{"formula": "Rb2Cd2OSe2", "sg": "C2/m", "case": "substitutional phosphorus impurity at the selenium site (P_Se), 1 in 8", "xc": "r2SCAN+D3(BJ)-ATM", "total spin moment ms of the cell [μB]": 1, "highest spin moment of any atom [μB]": 0.434}
{"formula": "chalcopyrite MgGeP2", "case": "substitutional vanadium impurity at the magnesium site, 1 in 8", "xc": "mBJ", "total spin moment ms of the cell [μB]": 3, "highest spin moment of any atom [μB]": 2.261}
{"formula": "α-TeO2", "sg": "P41212", "case": "Bi substituting for Te, 1 in 8", "xc": "Hartree-Fock", "total spin moment ms of the cell [μB]": 1, "highest spin moment of any atom [μB]": 0.358}
{"formula": "Mg3HgZn2S6", "sg": "Cm", "case": "Au substituting for Mg (site 2 of 3), 1 in 9", "xc": "PBEsol", "total spin moment ms of the cell [μB]": 0.924, "highest spin moment of any atom [μB]": 0.221}
{"formula": "Ga3As2Sb", "sg": "R3", "case": "neutral Ga vacancy (site 4 of 4), 24-atom cell", "xc": "mBEEF", "remark": "doubtful: the moment doesn't fit the electron count, so bands are partly filled on this k-mesh", "total spin moment ms of the cell [μB]": 1.518, "highest spin moment of any atom [μB]": 0.178}
{"formula": "2H-MoS2", "sg": "P63/mmc", "case": "substitutional cobalt impurity at the molybdenum site (Co_Mo), 1 in 8", "xc": "LDA", "remark": "doubtful: the moment doesn't fit the electron count, so bands are partly filled on this k-mesh", "total spin moment ms of the cell [μB]": 1.931, "highest spin moment of any atom [μB]": 1.200}
{"formula": "Al7P3As4", "sg": "R3m", "case": "neutral arsenic vacancy (V_As) (site 4 of 4), 42-atom cell", "xc": "r²SCAN", "remark": "doubtful", "total spin moment ms of the cell [μB]": 0.111, "highest spin moment of any atom [μB]": 0.011}
{"formula": "LiRuF6", "sg": "P312", "case": "neutral Xe interstitial, 24-atom cell", "xc": "PBEsol", "total spin moment ms of the cell [μB]": 6.999, "highest spin moment of any atom [μB]": 1.997}